Relaxed structures from a DFT study of an ordered monolayer of the thiol C4H10S (R-SH → RS* + H*, R = butyl, H* on a surface anion) on bare tetragonal SrTiO3(001), TiO2-ended

They can include metastable forms, forms that only their symmetry keeps from distorting, and reference structures, such as a clean host or a free molecule. Many lattices were held, and may come from another functional. Learned potentials proposed many of the starting structures, and made any amorphous part.

A slab (12 C, 30 H, 32 O, 3 S, 8 Sr and 12 Ti atoms), relaxed in rev-vdW-DF2 with the first 20 atoms held:
97
Lattice="5.5023 0 0 0 11.0046 0 0 0 36" pbc="T T F"
O 1.368 1.44 1.019
O 4.113 1.425 1.011
O 1.376 4.192 1.007
O 4.133 4.176 1
O 1.368 6.943 1.019
O 4.113 6.927 1.011
O 1.376 9.694 1.007
O 4.133 9.678 1
Ti 2.747 2.672 1.094
Ti 5.495 5.42 1.092
Ti 2.747 8.175 1.094
Ti 5.495 10.922 1.092
Sr 5.501 2.709 2.84
Sr 2.739 5.46 2.839
Sr 5.501 8.211 2.84
Sr 2.739 10.963 2.839
O 5.492 0.015 2.94
O 2.755 2.787 2.94
O 5.492 5.518 2.94
O 2.755 8.289 2.94
O 1.486 1.281 4.906
O 4.219 1.515 4.929
Ti 2.735 2.732 4.862
O 1.258 4.008 4.857
O 3.99 4.249 4.949
O 1.507 6.772 4.914
O 4.255 7.005 4.944
Ti 2.736 8.216 4.926
O 1.252 9.521 4.928
O 4.002 9.769 4.915
Ti 5.484 5.473 4.988
Ti 5.484 10.959 4.972
Sr 0.008 2.727 6.775
Sr 2.733 10.966 6.848
O 0.006 0.048 6.902
O 2.649 2.799 6.912
O 0.087 5.416 6.88
Sr 2.709 5.525 6.888
Sr 5.444 8.246 6.917
O 2.786 8.298 6.872
Ti 2.918 2.744 8.719
O 4.01 6.782 8.745
O 1.259 6.996 8.736
O 1.48 9.774 8.734
O 3.912 1.24 8.809
O 4.351 3.939 8.755
Ti 2.589 8.272 8.817
O 4.215 9.525 8.927
O 1.105 1.787 8.965
Ti 5.349 5.607 8.999
Ti 5.4 10.865 8.969
O 1.722 4.386 9.261
H 0.514 2.36 9.503
H 2.295 5.02 9.75
H 2.619 0.514 11.231
S 4.928 5.659 11.329
S 0.247 0.004 11.359
S 2.267 7.939 11.376
H 1.642 1.982 11.458
H 1.365 8.999 11.451
H 1.25 4.125 11.729
C 1.763 0.936 11.786
H 5.163 3.315 11.83
H 4.551 8.352 11.841
C 0.225 4.219 12.125
H 3.578 9.803 12.151
C 3.627 8.72 12.312
H 4.073 1.472 13.225
C 1.989 0.904 13.297
H 2.958 2.836 13.403
C 0.269 4.358 13.646
H 2.207 5.306 13.648
H 2.17 10.869 13.627
C 3.15 1.798 13.739
H 1.06 1.221 13.808
H 0.858 6.431 13.753
C 3.604 8.367 13.793
H 3.657 7.269 13.909
H 4.752 4.545 14.035
H 0.589 3.387 14.071
C 1.219 5.456 14.124
H 0.217 8.651 14.119
H 2.643 8.685 14.243
H 4.762 10.113 14.344
C 4.767 9.025 14.54
C 3.352 1.775 15.254
H 3.585 0.756 15.606
H 4.177 2.435 15.566
C 1.369 5.487 15.643
H 2.441 2.104 15.781
H 1.819 4.552 16.018
H 2.009 6.322 15.971
C 4.719 8.762 16.044
H 0.39 5.603 16.138
H 4.73 7.682 16.259
H 3.799 9.18 16.488
H 0.075 9.217 16.563

A slab (12 C, 30 H, 32 O, 3 S, 8 Sr and 12 Ti atoms), relaxed in rev-vdW-DF2 with the first 20 atoms held:
97
Lattice="5.5023 0 0 0 11.0046 0 0 0 36" pbc="T T F"
O 1.368 1.44 1.019
O 4.113 1.425 1.011
O 1.376 4.192 1.007
O 4.133 4.176 1
O 1.368 6.943 1.019
O 4.113 6.927 1.011
O 1.376 9.694 1.007
O 4.133 9.678 1
Ti 2.747 2.672 1.094
Ti 5.495 5.42 1.092
Ti 2.747 8.175 1.094
Ti 5.495 10.922 1.092
Sr 5.501 2.709 2.84
Sr 2.739 5.46 2.839
Sr 5.501 8.211 2.84
Sr 2.739 10.963 2.839
O 5.492 0.015 2.94
O 2.755 2.787 2.94
O 5.492 5.518 2.94
O 2.755 8.289 2.94
O 4.042 1.31 4.846
Ti 2.751 2.704 4.847
O 4.03 6.805 4.832
O 1.299 1.473 4.899
O 4.184 4.048 4.907
O 1.29 6.98 4.936
O 4.211 9.561 4.932
O 1.447 4.199 4.995
Ti 5.468 5.489 4.972
Ti 2.749 8.215 4.956
O 1.461 9.72 4.999
Ti 5.492 10.965 4.984
Sr 5.488 2.735 6.764
Sr 2.705 5.524 6.823
O 5.431 0.127 6.907
O 2.875 2.631 6.881
O 5.382 5.591 6.862
O 2.902 8.192 6.92
Sr 5.465 8.211 6.889
Sr 2.772 10.93 6.874
O 1.253 3.976 8.607
Ti 2.716 2.824 8.665
O 1.252 9.502 8.669
O 3.911 4.388 8.784
O 1.484 6.712 8.78
O 1.663 1.262 8.867
Ti 2.54 8.156 8.937
Ti 0.219 0.047 8.997
Ti 5.476 5.343 8.969
O 3.985 10.046 8.966
O 4.464 1.848 9.078
O 4.37 7.193 9.104
H 4.967 2.412 9.71
H 4.883 7.672 9.792
H 3.531 10.161 9.847
H 2.334 5.67 11.075
S 0.174 0.043 11.341
S 0.039 4.909 11.276
S 2.519 8.678 11.277
H 2.494 0.729 11.364
H 2.234 3.965 11.58
H 4.921 8.431 11.628
H 1.373 2.101 11.667
C 1.813 4.975 11.75
C 1.596 1.049 11.918
H 4.022 7.003 12.204
C 4.014 8.103 12.171
C 2.017 5.389 13.208
H 3.969 1.09 13.345
H 1.836 6.474 13.294
C 1.821 0.892 13.418
H 3.088 5.226 13.444
H 3.132 2.626 13.542
H 4.038 9.803 13.49
C 4.054 8.702 13.574
H 0.689 8.5 13.718
H 1.865 10.821 13.665
C 3.122 1.569 13.869
H 0.958 1.307 13.972
H 1.215 3.564 14.075
H 0.097 4.922 14.087
H 3.146 8.408 14.136
C 1.158 4.654 14.239
C 5.306 8.269 14.338
H 5.289 7.171 14.465
C 3.323 1.492 15.381
H 5.498 10.044 15.588
H 3.34 0.444 15.723
H 4.272 1.962 15.687
C 1.58 4.989 15.669
C 5.433 8.949 15.699
H 2.507 2.003 15.919
H 2.622 4.678 15.857
H 1.522 6.075 15.854
H 0.833 8.614 16.237
H 4.562 8.728 16.339
H 0.94 4.488 16.412

A slab (12 C, 30 H, 32 O, 3 S, 8 Sr and 12 Ti atoms), relaxed in rev-vdW-DF2 with the first 20 atoms held:
97
Lattice="5.5023 0 0 0 11.0046 0 0 0 36" pbc="T T F"
O 1.368 1.44 1.019
O 4.113 1.425 1.011
O 1.376 4.192 1.007
O 4.133 4.176 1
O 1.368 6.943 1.019
O 4.113 6.927 1.011
O 1.376 9.694 1.007
O 4.133 9.678 1
Ti 2.747 2.672 1.094
Ti 5.495 5.42 1.092
Ti 2.747 8.175 1.094
Ti 5.495 10.922 1.092
Sr 5.501 2.709 2.84
Sr 2.739 5.46 2.839
Sr 5.501 8.211 2.84
Sr 2.739 10.963 2.839
O 5.492 0.015 2.94
O 2.755 2.787 2.94
O 5.492 5.518 2.94
O 2.755 8.289 2.94
O 1.309 1.45 4.828
O 1.317 6.943 4.828
O 4.061 1.334 4.883
Ti 2.729 2.719 4.858
O 1.438 4.169 4.932
O 4.077 6.83 4.911
O 1.424 9.705 4.945
O 4.16 4.079 5.016
Ti 5.501 5.503 4.967
Ti 2.733 8.226 4.963
O 4.18 9.591 5.009
Ti 5.497 10.997 4.979
Sr 5.479 2.771 6.791
Sr 2.724 5.584 6.816
Sr 2.728 10.934 6.82
O 0.054 0.174 6.925
O 2.671 2.519 6.894
O 0.147 5.585 6.874
O 2.672 8.151 6.877
Sr 5.495 8.229 6.853
O 3.984 4.216 8.509
Ti 2.733 2.861 8.671
O 4.025 9.767 8.703
O 1.249 3.872 8.81
O 4.315 6.958 8.787
O 1.268 9.447 8.762
Ti 5.366 5.483 8.939
Ti 2.858 8.338 9.001
Ti 0.062 10.808 8.993
O 1.879 1.075 9.093
O 4.523 1.677 9.129
O 1.661 6.573 9.101
H 5.117 2.285 9.624
H 2.216 6.007 9.68
H 2.368 0.588 9.792
S 5.065 5.084 11.269
S 3.082 8.534 11.295
S 0.225 10.706 11.34
H 1.896 4.413 11.427
H 0.819 3.003 11.517
H 3.428 0.399 11.684
H 0.794 7.86 11.705
C 0.952 4.043 11.869
H 1.95 6.525 11.968
C 4.378 0.601 12.206
H 4.577 1.687 12.171
C 1.763 7.594 12.153
H 3.194 3.737 13.37
C 1.065 4.071 13.39
H 2.229 2.26 13.496
C 4.283 0.1 13.649
H 4.165 10.007 13.625
H 1.117 5.118 13.737
C 1.779 7.874 13.652
H 0.15 3.643 13.84
H 1.664 8.96 13.823
C 2.302 3.301 13.859
H 3.923 7.84 13.923
H 0.906 0.173 14.009
H 3.356 0.503 14.101
H 0.88 7.394 14.091
H 3.151 6.278 14.154
C 3.031 7.358 14.363
C 5.478 0.477 14.522
H 0.02 1.577 14.618
C 2.483 3.315 15.375
H 3.377 2.746 15.68
H 2.599 4.346 15.75
H 5.43 9.742 15.835
H 1.613 2.871 15.888
C 2.992 7.601 15.87
C 5.422 10.842 15.908
H 2.898 8.677 16.095
H 2.13 7.091 16.333
H 4.502 0.127 16.445
H 3.905 7.234 16.365
H 0.779 0.139 16.529

A slab (4 C, 10 H, 16 O, 1 S, 4 Sr and 6 Ti atoms), relaxed in rev-vdW-DF2 with the first 10 atoms held:
41
Lattice="5.5023 0 0 0 5.5023 0 0 0 36" pbc="T T F"
O 1.368 1.44 1.019
O 4.113 1.425 1.011
O 1.376 4.192 1.007
O 4.133 4.176 1
Ti 2.747 2.672 1.094
Ti 5.495 5.42 1.092
Sr 5.501 2.709 2.84
Sr 2.739 5.46 2.839
O 5.492 0.015 2.94
O 2.755 2.787 2.94
O 4.232 4.042 4.84
O 4.033 1.285 4.922
O 1.467 4.257 4.924
Ti 5.487 5.442 4.871
O 1.269 1.477 5.014
Ti 2.758 2.713 5.007
Sr 0.01 2.724 6.884
O 2.842 2.882 6.881
O 5.335 5.391 6.906
Sr 2.756 5.47 6.867
O 1.408 1.304 8.617
Ti 0.088 5.496 8.714
O 1.2 4.075 8.819
O 4.206 1.571 8.868
Ti 2.734 2.609 9.053
O 3.886 4.438 9.192
H 3.313 5.002 9.756
H 0.181 2.807 10.687
S 2.477 2.405 11.37
C 0.71 2.857 11.648
H 1.082 4.995 11.684
H 0.288 2.081 12.308
C 0.551 4.233 12.294
H 4.975 4.492 12.279
C 1.066 4.285 13.734
H 1.6 0.891 13.842
H 2.12 3.951 13.75
H 5.422 0.543 14.333
H 0.499 3.549 14.333
C 0.957 0.167 14.369
H 1.269 0.15 15.424

A slab (4 C, 10 H, 16 O, 1 S, 4 Sr and 6 Ti atoms), relaxed in rev-vdW-DF2 with the first 10 atoms held:
41
Lattice="5.5023 0 0 0 5.5023 0 0 0 36" pbc="T T F"
O 1.368 1.44 1.019
O 4.113 1.425 1.011
O 1.376 4.192 1.007
O 4.133 4.176 1
Ti 2.747 2.672 1.094
Ti 5.495 5.42 1.092
Sr 5.501 2.709 2.84
Sr 2.739 5.46 2.839
O 5.492 0.015 2.94
O 2.755 2.787 2.94
O 4.051 1.306 4.837
O 1.284 1.465 4.933
O 4.206 4.072 4.9
Ti 5.467 5.471 4.877
Ti 2.744 2.699 4.996
O 1.432 4.225 5.016
O 5.353 0.134 6.907
O 2.893 2.698 6.876
Sr 5.479 2.73 6.854
Sr 2.723 5.463 6.876
O 1.557 1.282 8.736
O 1.284 4.077 8.663
Ti 5.478 5.431 8.731
O 4.051 4.341 8.861
Ti 2.586 2.762 9.018
O 4.427 1.659 9.201
H 5.024 2.261 9.703
H 0.867 5.114 11.218
H 3.091 0.671 11.251
S 2.227 2.938 11.324
H 5.42 1.041 11.717
C 0.484 0.175 12.098
C 2.761 1.348 12.055
H 4.238 4.379 12.361
H 3.634 1.588 12.68
C 1.686 0.675 12.895
C 5.102 4.755 12.93
H 0.184 3.884 13.268
H 2.156 5.312 13.398
H 1.339 1.359 13.692
H 4.724 5.276 13.826

A slab (4 C, 10 H, 16 O, 1 S, 4 Sr and 6 Ti atoms), relaxed in rev-vdW-DF2 with the first 10 atoms held:
41
Lattice="5.5023 0 0 0 5.5023 0 0 0 36" pbc="T T F"
O 1.368 1.44 1.019
O 4.113 1.425 1.011
O 1.376 4.192 1.007
O 4.133 4.176 1
Ti 2.747 2.672 1.094
Ti 5.495 5.42 1.092
Sr 5.501 2.709 2.84
Sr 2.739 5.46 2.839
O 5.492 0.015 2.94
O 2.755 2.787 2.94
O 4.246 1.52 4.927
Ti 2.742 2.742 4.874
O 1.274 4.02 4.92
O 3.993 4.263 4.852
O 1.495 1.298 5.006
Ti 5.459 5.467 5.002
Sr 2.72 0.008 6.89
Sr 5.485 2.758 6.867
O 2.897 2.877 6.909
O 5.423 5.375 6.884
O 1.335 1.451 8.628
Ti 2.658 2.753 8.721
O 4.034 1.165 8.847
O 1.564 4.187 8.865
Ti 0.009 0.131 9.047
O 4.382 3.793 9.184
H 4.959 3.227 9.744
H 2.535 0.107 11.095
S 0.135 0.424 11.354
H 2.028 3.342 11.795
C 1.823 0.001 11.93
C 1.945 4.121 12.581
H 2.062 0.775 12.675
H 4.044 4.439 12.989
H 1.023 3.883 13.143
H 3.768 1.988 13.319
C 3.153 4.072 13.526
C 3.438 2.688 14.104
H 2.974 4.791 14.347
H 2.546 2.262 14.594
H 4.242 2.731 14.857
